Simulation summary

EAM (force field) gives Ni3Au4 (space group I4/mmm) a bulk modulus K of 147 GPa.

GGA-PBEsol gives Ga3NiSc3Ge2 (space group P-62m) a V/N of 16.4 Å3/atom.

HSE06+D3(BJ) predicts that Ge3S2Se4 (space group P3m1) has a theoretical lowest direct bandgap of 0.987 eV.

r2SCAN+D4 gives MgCa3As2N6 (space group P1) an average high-frequency dielectric constant of 4.610 and a n_∞ (orientational average) of 2.147.

PBEsol+D3(BJ) predicts that As2OSe2 (space group P21) (remark: doubtful: this method may have relaxed the cell to another structure than the given one) has an enthalpy of formation of -0.41 eV per atom.

r²SCAN predicts that Ag2AuNi (space group R3m) (remark: without LO-TO splitting) has a highest optical phonon frequency at Γ of 218 cm^-1.

PET-OMat-S+D3(BJ) (machine-learned potential) predicts that HgMgTe2 (space group P-4m2) has a V/N of 34.0 Å3/atom.

r²SCAN gives Hf2YN3 (space group P-3m1) a 300 K lattice-scattering resistivity in the basal plane of 15.51 μΩ·cm, a c-axis resistivity due to electron-phonon scattering at 300 K of 14.88 μΩ·cm, a λ_e-ph of 0.593 and an electron MFP at 300 K of 7.076 nm.

HSE gives Cu3PSSe3 (space group Cm) a theoretical lowest direct bandgap of 1.504 eV and a hole effective mass (harmonic mean over directions) of 0.365 mₑ.

r²SCAN gives NdNiSi3 (space group I4mm) a V/N of 16.3 Å3/atom.

PBEsol+DMFT predicts that InNb4GeN2 (space group P-6m2) has a largest paramagnetic-state d-shell local moment at long times of 0.074 μ_B, a largest instantaneous d-shell moment m_inst of 1.700 μ_B and a quasiparticle mass enhancement of 1.091.

MACE-MPA-0 (machine-learned potential) gives AgNb5 (space group Cmmm) (uniaxially strained by +1.5% along [100]) a lowest zone-center optical phonon frequency (negative if imaginary) of 72.32 cm^-1.

DFT-LDA gives ZrAuCd4 (space group P6/mmm) a DOS within ~0.2 eV of E_F of 0.502 states/eV per atom.

GGA-PBEsol gives HfAg2BaSe2S2 (space group C2) a V/N of 25.5 Å3/atom.

r²SCAN predicts that Co10SiGe (space group Imm2) has a density ρ of 8.746 g cm⁻³, a mean distance to the closest neighbouring atom of 2.457 Å, a unit-cell parameter a of 7.453 Å, a b lattice parameter of 8.170 Å, a unit-cell parameter c of 4.303 Å and an average distance from Si to its 12 nearest neighbors of 2.468 Å.

r²SCAN predicts that Al2GaSc3N6 (space group P3m1) has a V/N of 12.5 Å3/atom.

GGA-PBEsol predicts that Tl4Hg2ClF3 (space group C222) has an enthalpy of formation of -1.09 eV per atom.

GGA-PBEsol gives Cu3Mg (space group I4/mmm) a theoretical E_gap of 0.00 eV.

revM06 gives RhGdH6 (space group R-3m) a net spin moment of 0.88 μB per atom.

r²SCAN gives NbTiC (space group R-3m) a ρλ along the c-axis of 21.94 10⁻¹⁶ Ω m².

r2SCAN+D3(BJ) predicts that Ga3InTe10 (space group Cm) has an average distance from In to its 4 nearest neighbors of 2.807 Å and an average distance from Ga to its 4 nearest neighbors of 2.663 Å.

GGA-PBEsol predicts that indium antimonate (InSbO4) (space group I-4) (remark: doubtful: it relaxed to a cell whose proportions differ from the given one's by over 8%) has a theoretical E_gap of 2.24 eV.

HSEsol predicts that Pb4CGe3 (space group P-4m2) (-3% biaxial strain in the (001) plane) has a theoretical E_gap of 0.00 eV.

r²SCAN predicts that TiSi3C4 (space group R3m) has a V/N of 11.0 Å3/atom.